Calculated properties

r²SCAN predicts that Cu3Zn4Ga (Pmma) has an interband part of Im ε(ω) at a photon energy of 0.5 eV of 96, an interband part of Im ε(ω) at a photon energy of 0.75 eV of 50, an interband part of Im ε(ω) at a photon energy of 1 eV of 27, an interband part of Im ε(ω) at a photon energy of 1.25 eV of 20, an interband part of Im ε(ω) at a photon energy of 1.5 eV of 21 and an interband part of Im ε(ω) at a photon energy of 2 eV of 29.
r²SCAN+rVV10 gives AuSn₄Se₂S (P2/m, No. 10) an interband part of Im ε(ω) at a photon energy of 0.5 eV of 57, an interband part of Im ε(ω) at a photon energy of 0.75 eV of 40, an interband part of Im ε(ω) at a photon energy of 1 eV of 33, an interband part of Im ε(ω) at a photon energy of 1.25 eV of 36, an interband part of Im ε(ω) at a photon energy of 1.5 eV of 31 and an interband part of Im ε(ω) at a photon energy of 2 eV of 23.
r²SCAN predicts that intermetallic Mg₃PdAu₄ (P4/mmm, No. 123) has an interband part of Im ε(ω) at a photon energy of 0.5 eV of 111, an interband part of Im ε(ω) at a photon energy of 0.75 eV of 55, an interband part of Im ε(ω) at a photon energy of 1 eV of 22, an interband part of Im ε(ω) at a photon energy of 1.25 eV of 15, an interband part of Im ε(ω) at a photon energy of 1.5 eV of 15 and an interband part of Im ε(ω) at a photon energy of 2 eV of 9.6.
r²SCAN+U gives the radium gadolinium manganese oxide RaGdMn₂O₅ (P4/mmm, No. 123) an interband part of Im ε(ω) at a photon energy of 0.5 eV of 0.00, an interband part of Im ε(ω) at a photon energy of 0.75 eV of 0.00, an interband part of Im ε(ω) at a photon energy of 1 eV of 0.00, an interband part of Im ε(ω) at a photon energy of 1.25 eV of 0.15, an interband part of Im ε(ω) at a photon energy of 1.5 eV of 0.20 and an interband part of Im ε(ω) at a photon energy of 2 eV of 0.20.
r²SCAN predicts that intermetallic Sr₂Pd₃CuAl₄ (P4̄m2, No. 115) has an interband part of Im ε(ω) at a photon energy of 3 eV of 3.9 and an interband part of Im ε(ω) at a photon energy of 5 eV of 4.8.
r²SCAN gives Ba₂Ga₂Ge₂P (C2/m, No. 12) an interband part of Im ε(ω) at a photon energy of 0.5 eV of 12, an interband part of Im ε(ω) at a photon energy of 0.75 eV of 18, an interband part of Im ε(ω) at a photon energy of 1 eV of 20, an interband part of Im ε(ω) at a photon energy of 1.25 eV of 20, an interband part of Im ε(ω) at a photon energy of 1.5 eV of 17 and an interband part of Im ε(ω) at a photon energy of 2 eV of 19.
r²SCAN+rVV10 predicts that intermetallic Sr₂Au₂Bi (P4/mbm, No. 127) has an interband part of Im ε(ω) at a photon energy of 3 eV of 7.1 and an interband part of Im ε(ω) at a photon energy of 5 eV of 5.5.
r²SCAN predicts that Mg2Pd4SnSb (R-3m) has an interband part of Im ε(ω) at a photon energy of 0.5 eV of 46, an interband part of Im ε(ω) at a photon energy of 0.75 eV of 25, an interband part of Im ε(ω) at a photon energy of 1 eV of 8.7, an interband part of Im ε(ω) at a photon energy of 1.25 eV of 5.1, an interband part of Im ε(ω) at a photon energy of 1.5 eV of 4.5 and an interband part of Im ε(ω) at a photon energy of 2 eV of 3.3.
r²SCAN gives the rhodium silver boride Rh₂AgB (R3̄m, No. 166) an interband part of Im ε(ω) at a photon energy of 3 eV of 11 and an interband part of Im ε(ω) at a photon energy of 5 eV of 6.5.
r²SCAN+rVV10 predicts that the cesium silver bromide Cs₃Ag₂Br₇ (I4/mmm, No. 139) has an interband part of Im ε(ω) at a photon energy of 0.5 eV of 7.0, an interband part of Im ε(ω) at a photon energy of 0.75 eV of 8.1, an interband part of Im ε(ω) at a photon energy of 1 eV of 5.4, an interband part of Im ε(ω) at a photon energy of 1.25 eV of 5.1, an interband part of Im ε(ω) at a photon energy of 1.5 eV of 2.1 and an interband part of Im ε(ω) at a photon energy of 2 eV of 1.2.
r²SCAN predicts that intermetallic Cu₂AgAu₆ (C2/m, No. 12) has an interband part of Im ε(ω) at a photon energy of 3 eV of 7.0 and an interband part of Im ε(ω) at a photon energy of 5 eV of 4.6.
r²SCAN predicts that the palladium selenide Pd₅Se (Cmmm, No. 65) has an interband part of Im ε(ω) at a photon energy of 3 eV of 11 and an interband part of Im ε(ω) at a photon energy of 5 eV of 5.3.
r²SCAN gives NpZn3P3 (P63/mmc) an interband part of Im ε(ω) at a photon energy of 0.5 eV of 6.3, an interband part of Im ε(ω) at a photon energy of 0.75 eV of 13, an interband part of Im ε(ω) at a photon energy of 1 eV of 8.6, an interband part of Im ε(ω) at a photon energy of 1.25 eV of 4.5, an interband part of Im ε(ω) at a photon energy of 1.5 eV of 3.3 and an interband part of Im ε(ω) at a photon energy of 2 eV of 4.1.
r²SCAN gives the tungsten manganese phosphide WMnP₂ (P6₃/mmc, No. 194) an interband part of Im ε(ω) at a photon energy of 0.5 eV of 45, an interband part of Im ε(ω) at a photon energy of 0.75 eV of 38, an interband part of Im ε(ω) at a photon energy of 1 eV of 32, an interband part of Im ε(ω) at a photon energy of 1.25 eV of 24, an interband part of Im ε(ω) at a photon energy of 1.5 eV of 21 and an interband part of Im ε(ω) at a photon energy of 2 eV of 19.
r²SCAN predicts that intermetallic AgGaAl (C2/m, No. 12) has an interband part of Im ε(ω) at a photon energy of 3 eV of 14 and an interband part of Im ε(ω) at a photon energy of 5 eV of 2.8.
r²SCAN gives Ba2Cu2AsP (P-6m2) an interband part of Im ε(ω) at a photon energy of 0.5 eV of 0.88, an interband part of Im ε(ω) at a photon energy of 0.75 eV of 0.06, an interband part of Im ε(ω) at a photon energy of 1 eV of 0.83, an interband part of Im ε(ω) at a photon energy of 1.25 eV of 2.2, an interband part of Im ε(ω) at a photon energy of 1.5 eV of 3.5 and an interband part of Im ε(ω) at a photon energy of 2 eV of 13.